Simulation summary

| crystal | symmetry | system | functional | remark | ionisation energy [eV] |
|---|---|---|---|---|---|
| (100)-oriented ordered CsCl0.75Br0.25 surface | I4/mmm | film thickness 10.5 Å | DFT (PBEsol) | - | 5.6 |
| Ti2TeSe6 | C2/m | 2D sheet, 1-layer-thick film | DFT-LDA | - | 5.7 |
| (100)-oriented CsBr2 surface | I4/mmm | film thickness 12.2 Å | r2SCAN meta-GGA | - | 5.3 |
| Hf3SnSe8 | P2/m | 2D sheet, 2L | HISS | - | 6.6 |
| germanium telluride (GeTe) | P2_12_12_1 | 2D sheet, 1-layer-thick film | HSE03 | - | 5.0 |
| W2S3Te | Cm | sheet, 3 layers | r2SCAN+D3(BJ) | doubtful | 5.9 |
| (010)-oriented BaCuCrTe3 surface | P2_1/m | film thickness 4.2 Å | HISS | - | 5.3 |
| (110)-oriented SrAuP surface | P2_13 | film thickness 9.3 Å | HSEsol | - | 2.8 |
| KSmS2 | R-3m | (11-20) surface, 4.1 Å film | HSE06 hybrid DFT | - | 5.5 |
| (010)-oriented ordered CdS0.75Te0.25 surface | Cm | film thickness 8.5 Å | DFT (PBEsol) | - | 5.8 |
| (100)-oriented BaAg2GeS4 surface | I222 | film thickness 10.0 Å | HISS | doubtful: a label or description may not fit the structure that was computed | 6.2 |
| ScTl5S4 | C2/m | 2D sheet, 1-layer-thick film | TASK | - | 4.3 |
| BaMnF4 | Cmc21 | (010) surface, 15.1 Å film | r2SCAN+rVV10 | not the ground state | 4.3 |
| (10-10)-oriented NaGeP surface | P6_3mc | film thickness 12.5 Å | r2SCAN+rVV10 | - | 3.8 |
| lanthanum niobate (LaNbO4) | Cmc2_1 | (010) slab, film thickness 14.6 Å | r2SCAN meta-GGA | - | 6.5 |
| (11-20)-oriented SrNiF6 surface | R-3m | film thickness 7.1 Å | HISS | - | 11.9 |